{"formula": "a 6-atom Rh cluster on bare hexagonal La2O3(0001)", "case": "lowest heaped or upright form", "xc": "r2SCAN+rVV10", "shortest Rh-Rh internuclear distance in the cluster [Å]": 2.41, "shortest interatomic distance to O in the surface [Å]": 2.02, "cluster charge by Bader (QTAIM) partitioning [e]": -0.07, "net Hirshfeld spin moment of the cluster [Bohr magnetons]": 3.9, "cluster–support adhesion energy, E_adh (gas-phase cluster fixed in the adsorbed geometry as reference, positive for binding) [eV]": 7.55}